Computed values

With r²SCAN with semicore states, we obtain for an O atom (bonded to 1 In and 3 Zn at 1.93 to 2.16 Å) in amorphous InGaZnO4 (pristine, quenched model 5) (remark: such values missed their lab check; a learned potential made the glass) an electric quadrupole coupling constant C_Q of the O-17 nucleus of 1.62 MHz.